First-principles data

| Compound | Case | Theory | Bond length r(O–B) in the defect centre [Å] |
|---|---|---|---|
| 4H-silicon carbide | (B_{C}–O_{i}) defect complex, 4H, q = -1, Cs symmetry | RPBE at r2SCAN's lattice | 1.438 |